Computed values

Compound & Space group & Case & Theory & Remark & Result \\
\hline
orthorhombic Sc$_4$As$_3$Se & Cmmm, orthorhombic & - & vdW-DF-C09 & - & density of states N(E) averaged over approximately E$_F$ ± 0.2 eV 0.252 states/eV per atom \\
rhombohedral Al$_5$NP$_4$ & R3m, rhombohedral & - & PET-OMAD-S+D3(BJ) (machine-learned potential) & - & c$_{44}$ 38.25 GPa; Hill-averaged Poisson ratio 0.315; Vickers hardness H$_V$ from an empirical formula 6.260 GPa; aggregate compressional wave velocity V$_P$ 7.781 km/s; shear sound speed (polycrystalline) 4.045 km/s; elastic Debye temperature θ$_D$ 515.4 K \\
trigonal potassium lutetium sulfide (KLuS$_2$) & P$\bar{3}$m1, trigonal & - & DFT (PBEsol) & - & Γ-point frequency of the computational cell's topmost phonon branch 280.8 cm^-1 \\
monoclinic In$_2$Al$_3$GaAs$_4$P$_2$ & Cm, monoclinic & - & DFT (LDA) & doubtful: it includes the strain energy of another functional's geometry & formation energy per atom -0.35 eV/atom \\
tetragonal Ga$_2$SbS$_4$ & I4/m, tetragonal & +2.4% biaxial strain in the (001) plane & DFT (r2SCAN) & - & lowest zone-center optical phonon frequency (negative if imaginary) -45.81 cm^-1 \\
rhombohedral zirconium disulfide (ZrS$_2$) & R$\bar{3}$m, rhombohedral & at 0.5 GPa & PET-OMAD-S+D3(BJ) (machine-learned potential) & - & lowest zone-center optical phonon frequency (negative if imaginary) 167.0 cm^-1 \\
ZrV2N3 & R32 & on the lattice of ZrNb2N3 & hybrid DFT (HSE06) & - & magnetic moment 0.19 Bohr magnetons per atom \\
cubic Sn$_6$SiO$_8$ & F$\bar{4}$3m, cubic & - & r²SCAN+D3(BJ)-ATM & doubtful: the cells may differ in a second way, such as a distortion that only some of them made, so their differences needn't come from the stated change & n$_∞$ (orientational average) 2.240 \\
monoclinic niobium oxytriiodide (NbOI$_3$) & C2/m, monoclinic & - & r²SCAN+D3(BJ) & - & average distance between Nb and its 2 nearest neighbours 1.934 Å \\
tetragonal Ag$_2$La$_3$In & P4/mmm, tetragonal & - & DFT (r2SCAN) & doubtful: the average over energy may be far from the value at the Fermi level itself, and can even change the other way & density of states N(E) averaged over approximately E$_F$ ± 0.2 eV 0.986 states/eV per atom \\
cubic ZnCd$_2$ & Fm$\bar{3}$m, cubic & - & AM05 & - & average volume per atom 21.3 Å^3/atom \\
tetragonal YPd$_6$Zn & P4/mmm, tetragonal & - & DFT (PBEsol) & - & electron-phonon resistivity at 300 K 23.4 uOhm cm \\